DFT results

hexagonal tricopper phosphide | rev-vdW-DF2 (remark: not checked against measurements) | harmonic Gibbs free energy of formation at 200 °C from solid Cu and black phosphorus: -0.053 eV atom⁻¹ | harmonic Gibbs free energy of formation at 300 °C from solid Cu and black phosphorus: -0.061 eV atom⁻¹ | harmonic Gibbs free energy of formation at 400 °C from solid Cu and black phosphorus: -0.069 eV atom⁻¹
orthorhombic SiP [Cmc21] | r2SCAN+rVV10//rev-vdW-DF2 (remark: not checked against measurements) | harmonic Gibbs free energy of formation at 200 °C from solid Si and black phosphorus: -0.169 eV atom⁻¹ | harmonic Gibbs free energy of formation at 300 °C from solid Si and black phosphorus: -0.168 eV atom⁻¹ | harmonic Gibbs free energy of formation at 400 °C from solid Si and black phosphorus: -0.167 eV atom⁻¹
δ-Ni2Al3 [P-3m1] | r2SCAN+rVV10//rev-vdW-DF2 (remark: not checked against measurements) | ΔGf(200 °C), harmonic approximation: -0.608 eV atom⁻¹ | ΔGf(300 °C), harmonic approximation: -0.604 eV atom⁻¹ | ΔGf(400 °C), harmonic approximation: -0.600 eV atom⁻¹
cubic Hf3N4 [I-43d] | r2SCAN+rVV10//rev-vdW-DF2 (remark: not checked against measurements) | Gibbs formation energy at 200 °C under 1 bar N2, from solid Hf, harmonic phonons: -1.620 eV atom⁻¹ | Gibbs formation energy at 300 °C under 1 bar N2, from solid Hf, harmonic phonons: -1.565 eV atom⁻¹ | Gibbs formation energy at 400 °C under 1 bar N2, from solid Hf, harmonic phonons: -1.512 eV atom⁻¹
NbZn16 [Cmcm] | rev-vdW-DF2 (remark: not checked against measurements) | ΔGf(200 °C), harmonic approximation: -0.025 eV atom⁻¹ | ΔGf(300 °C), harmonic approximation: -0.022 eV atom⁻¹ | ΔGf(400 °C), harmonic approximation: -0.020 eV atom⁻¹
zirconium(III) bromide (ZrBr3) [P6_3/mcm] | r2SCAN+rVV10//rev-vdW-DF2 (remark: not checked against measurements; has imaginary modes; open d shells are described poorly without a U) | Gibbs formation energy at 200 °C under 1 bar Br2, from solid Zr, harmonic phonons: -1.519 eV atom⁻¹ | Gibbs formation energy at 300 °C under 1 bar Br2, from solid Zr, harmonic phonons: -1.462 eV atom⁻¹ | Gibbs formation energy at 400 °C under 1 bar Br2, from solid Zr, harmonic phonons: -1.405 eV atom⁻¹
Hf5Si3 [P6_3/mcm] | r2SCAN+rVV10//rev-vdW-DF2 (remark: not checked against measurements) | ΔGf(200 °C), harmonic approximation: -0.792 eV atom⁻¹ | ΔGf(300 °C), harmonic approximation: -0.789 eV atom⁻¹ | ΔGf(400 °C), harmonic approximation: -0.786 eV atom⁻¹
B13C2 [R-3m] | optB88-vdW//rev-vdW-DF2 (remark: not checked against measurements) | ΔGf(200 °C), harmonic approximation: -0.108 eV atom⁻¹ | ΔGf(300 °C), harmonic approximation: -0.109 eV atom⁻¹ | ΔGf(400 °C), harmonic approximation: -0.110 eV atom⁻¹
Hf7P4 [C2/m] | RPBE//rev-vdW-DF2 (remark: not checked against measurements) | harmonic Gibbs free energy of formation at 200 °C from solid Hf and black phosphorus: -1.021 eV atom⁻¹ | harmonic Gibbs free energy of formation at 300 °C from solid Hf and black phosphorus: -1.017 eV atom⁻¹ | harmonic Gibbs free energy of formation at 400 °C from solid Hf and black phosphorus: -1.012 eV atom⁻¹
Ta3O8 [Pmma] | optB88-vdW//rev-vdW-DF2 (remark: not checked against measurements; open d shells are described poorly without a U) | Gibbs formation energy at 200 °C under 1 bar O2, from solid Ta, harmonic phonons: -2.567 eV atom⁻¹ | Gibbs formation energy at 300 °C under 1 bar O2, from solid Ta, harmonic phonons: -2.504 eV atom⁻¹ | Gibbs formation energy at 400 °C under 1 bar O2, from solid Ta, harmonic phonons: -2.441 eV atom⁻¹
α-dicobalt silicide | r2SCAN+rVV10//rev-vdW-DF2 (remark: not checked against measurements) | ΔGf(200 °C), harmonic approximation: -0.346 eV atom⁻¹ | ΔGf(300 °C), harmonic approximation: -0.345 eV atom⁻¹ | ΔGf(400 °C), harmonic approximation: -0.344 eV atom⁻¹
O3-nickel(IV) oxide | rev-vdW-DF2 (remark: not checked against measurements) | Gibbs formation energy at 200 °C under 1 bar O2, from solid Ni, harmonic phonons: -0.470 eV atom⁻¹ | Gibbs formation energy at 300 °C under 1 bar O2, from solid Ni, harmonic phonons: -0.404 eV atom⁻¹ | Gibbs formation energy at 400 °C under 1 bar O2, from solid Ni, harmonic phonons: -0.339 eV atom⁻¹
hP12-WB2 [P63/mmc] | rev-vdW-DF2 (remark: not checked against measurements) | ΔGf(200 °C), harmonic approximation: -0.345 eV atom⁻¹ | ΔGf(300 °C), harmonic approximation: -0.345 eV atom⁻¹ | ΔGf(400 °C), harmonic approximation: -0.346 eV atom⁻¹
α-Ta5Si3 [I4/mcm] | r2SCAN+rVV10//rev-vdW-DF2 (remark: not checked against measurements) | ΔGf(200 °C), harmonic approximation: -0.655 eV atom⁻¹ | ΔGf(300 °C), harmonic approximation: -0.650 eV atom⁻¹ | ΔGf(400 °C), harmonic approximation: -0.645 eV atom⁻¹
ZnCl2 [P42/nmc] | r2SCAN+rVV10//rev-vdW-DF2 (remark: not checked against measurements; has imaginary modes) | Gibbs formation energy at 200 °C under 1 bar Cl2, from solid Zn, harmonic phonons: -1.158 eV atom⁻¹ | Gibbs formation energy at 300 °C under 1 bar Cl2, from solid Zn, harmonic phonons: -1.107 eV atom⁻¹ | Gibbs formation energy at 400 °C under 1 bar Cl2, from solid Zn, harmonic phonons: -1.056 eV atom⁻¹
quartz (silicon(IV) oxide) [P3_221] | rev-vdW-DF2 (remark: not checked against measurements) | Gibbs formation energy at 200 °C under 1 bar O2, from solid Si, harmonic phonons: -2.559 eV atom⁻¹ | Gibbs formation energy at 300 °C under 1 bar O2, from solid Si, harmonic phonons: -2.496 eV atom⁻¹ | Gibbs formation energy at 400 °C under 1 bar O2, from solid Si, harmonic phonons: -2.434 eV atom⁻¹